DFT results

α-cristobalite SiO2(101) surface with 4.9 single silanol groups per nm², Sb atom (in C5H14OSbSiTe; bonded to O and Te, and to O of the surface) of the adsorbed product of the step O-Sb(OEt)2* + Te(SiMe3)2 → O-Sb(OEt)(Te(SiMe3))* + SiMe3(OEt) (earlier: Sb(OEt)3 binds at O-H and loses OEt as EtOH), coverage 0.61 per nm² by r²SCAN+rVV10 (remark: the product may have lower forms) => antimony–oxygen bond length 1.98 Å, antimony–tellurium bond length 2.76 Å, d(Sb–O_surf) 1.95 Å, perpendicular height above the outermost heavy atom of the adsorbate-free substrate 1.5 Å
hydroxylated m-HfO2(-111) (2.3 terminal OH and 2.3 μ-OH per nm²), band of the Mo-O stretch of O bonded to Mo (one mode per cell) at the reacting site after the step O-H* + MoF6 → O-MoF5* + HF, 1.3 nm² cell by PBEsol (remark: other bonds also changed, which the equation doesn't show; the product may have lower forms) => mean bond distance of the stretching bonds 1.683 Å